Calculated properties

formula, symmetry, case, functional, remark, result
wurtzite AlN with Zr on 6.25% of the cation sites and compensating vacancies on 2.08% of the cation sites, -, "stress-free, one quasi-random Al44Zr3N48 cell, single domain", LDA, the same calculation in r2SCAN+rVV10 missed its lab check, "piezoelectric constant d33 10.2 pm/V; piezoelectric constant d31 -3.7 pm/V; piezoelectric constant d15 -3.0 pm/V; piezoelectric constant d33,f of a clamped film (along c) 7.36 pm/V"
cubic yttrium oxide, -, "point defect Va_Y, charge +1, spin 1, on the Y site with 6 O at a mean 2.28 Å, about C1 symmetry, nucleus: O with 3 Y at 2.15 to 2.26 Å, 3.29 Å from the atom with the most spin", r2SCAN on HSE06 geometries, the state is in doubt; in a test radical the isotropic part was over 25% off the all-electron value, isotropic ¹⁷O hyperfine coupling a -3.19 MHz; axial ¹⁷O hyperfine coupling b (A∥ = a + 2b) -3.69 MHz
amorphous SiO2 surface with an OH density of 4.1 nm⁻², -, "reaction O-[C8H11O2Si]* + Ru(EtCp)2 → O-Ru(EtCp)* + [C8H11O2Si]EtCp (Ru(EtCp)2 = bis(ethylcyclopentadienyl)ruthenium) at a full inhibitor layer of trimethoxy(phenyl)silane (bound by SiPh(OMe)3 + H* → SiC8H11O2* + CH4O; 2.1 per nm²), less one molecule per cell,, 1.45 nm² periodic slab model", ωB97M-V//r2SCAN+rVV10, "not checked against measurements; a higher saddle may lie on the way; from a constrained structure, not a true saddle; one patch of a glass that a learned potential made; the reference layer relaxed to a lower form; the slab has a lower form", transition-state energy (relative to the separated reactants) 3.91 eV; activation barrier (from the adsorbed state) 5.00 eV
InGaZnO4, P2/m, "Al on Ga's site next to a vacancy of Ga, Ga and Zn ordered in rows, charge -2, spin 1/2, about Cs symmetry, nucleus: Zn with 5 O at 1.99 to 2.08 Å, 2.08 Å from the atom with the most spin, mean of 2 alike", PBEsol on HSE06 geometries, -, net spin on the atom (in its Voronoi cell) 0.005 electrons
an isolated pair of neutral Be and Ba atoms, -, "lowest electronic state found, relative to the separate atoms", scalar-relativistic LDA, not checked against measurements, interaction energy (1.5 Å apart) 8.926 eV; interaction energy (1.6 Å apart) 6.366 eV; interaction energy (1.8 Å apart) 3.342 eV; interaction energy (2 Å apart) 1.643 eV; interaction energy (2.2 Å apart) 0.675 eV; interaction energy (2.4 Å apart) 0.199 eV
rutile-type TiO2 with 7 Sn substituted for Ti per 8 formula units, -, "one quasi-random cell, stress-free, space group Immm, the ideal rutile cell's axes a ≤ b", r2SCAN+rVV10, not checked against measurements, lattice constant a 4.728 Å; lattice constant b 4.728 Å; lattice constant c 3.172 Å; volume per formula unit 35.46 Å³; largest deviation of a cell angle from 90° 0.1 degrees
diamond cubic silicon, Fd-3m, "nearest-neighbor Zn_Si–Fe_i pair, charge 0, spin 2, about Cs symmetry, nucleus: Si with 4 Si at 2.36 to 2.41 Å and 1 Fe at 2.75 Å, 2.75 Å from the atom with the most spin", HSE06, -, net spin on the atom (in its Voronoi cell) 0.026 electrons; net s spin on the atom (in its PAW sphere) 0.003 electrons; net p spin on the atom (in its PAW sphere) 0.013 electrons; net d spin on the atom (in its PAW sphere) 0.001 electrons
"aqueous conversion of [MoOF3(OH)2]²⁻ (octahedral, doublet) to [MoO2F3]²⁻ (trigonal bipyramidal, doublet)", -, water in the balanced reaction taken as liquid, r2SCAN-D4/SMD//B3LYP-D4 with no outer waters, not checked against measurements, standard Gibbs energy change at 25 °C 16.7 kJ/mol
the gas-phase dissociative ionization e⁻ + ZrClI → ZrI + Cl⁺ + 2 e⁻, -, -, B2GP-PLYP-D3(BJ)//ωB97X-D3(BJ), not checked against measurements; a ground state's spin is unsure, thermochemical threshold energy at 0 K 18.27 eV
CH2NC* on the N-terminated ε-TaN(10-11) surface, -, -, rev-vdW-DF2, -, net Bader charge on the adsorbate -1.40 e; work function change on adsorption (one adsorbate per 1.12 nm²) 0.19 eV; highest harmonic wavenumber of the adsorbate 3063 cm-1
wurtzite GaN doped with 33.3% Y on the cation sites, -, "(0001) epitaxial film, biaxial strain of +2%, alloy modelled by one Ga32Y16N48 SQS, spatially uniform P reversal passing through hexagonal BN-like layers", LDA, -, spontaneous polarization (half the charge switched along c) 96.5 μC/cm²
perovskite SrHfO3, -, "stress-free, space group Pnma, pseudocubic axes a ≤ b ≤ c", r2SCAN+rVV10, "not checked against measurements; from finite fields, so perhaps 2-3% low", optical permittivity along a 4.04; optical permittivity along b 4.07; optical permittivity along c 4.07
bare tungsten(110), -, "reaction Mo(CO)6 → Mo(CO)5* + CO* at a full inhibitor layer of 1,2,4-triazole (bound by triazole → C2H3N3*; 2.7 per nm²), less one molecule per cell,, 1.48 nm² surface unit cell, gas-phase pressure of 10 Pa", transition-state theory on rev-vdW-DF2//r2SCAN+rVV10, "not checked against measurements; an unconfirmed saddle; the product can fall back, so it assumes a further step that takes 1 s; with estimated vibrations", "log10 of the net rate per site in s⁻¹, ignoring competing reactions (150 °C) -7.6; log10 of the net rate per site in s⁻¹, ignoring competing reactions (250 °C) -6.2; log10 of the net rate per site in s⁻¹, ignoring competing reactions (350 °C) -5.2"
Sn-for-Ge substitution in suspended single-layer GeSe with puckered (phosphorene-like) structure, -, -, r2SCAN+rVV10, not checked against measurements, formation energy when neutral (from α-Sn and diamond-structure Ge) -0.43 eV
"Mo(110), with half a layer of O in threefold hollows (2×1)", -, "C atom (bonded to 3 H and C) of intact adsorbed BuSH, coverage 0.89 per nm²", r2SCAN ΔSCF on r2SCAN+rVV10 geometries, "its lab check passed, but had no case like this; at best metastable, as a reacted form is lower; the hole is probably overscreened in this small cell", "core-level C 1s binding energy (from the Fermi level, calibrated to one measured line) 284.62 eV"
Mg2Ir5SiB2, P4/mbm, r2SCAN structure, r2SCAN + Boltzmann transport with a constant mean free path, not checked against measurements, "transverse orbital magnetoresistance Δρ/ρ (averaged over three axes, with field times mean free path at 100 T nm) 3.7 %; transverse orbital magnetoresistance Δρ/ρ (averaged over three axes, with field times mean free path at 1000 T nm) 84 %; longitudinal orbital magnetoresistance Δρ/ρ (averaged over three axes, with field times mean free path at 100 T nm) 2.5 %; longitudinal orbital magnetoresistance Δρ/ρ (averaged over three axes, with field times mean free path at 1000 T nm) 44 %"